Calculations on the neutral $\mathrm{v_{S}}$ defect in PSZr (No. 12) (calculated in a cell of 30 atoms) with r2SCAN meta-GGA yield an average outward displacement of the defect's nearest neighbors of 0.130 angstrom and a maximum atomic displacement in the host lattice of 0.150 angstrom.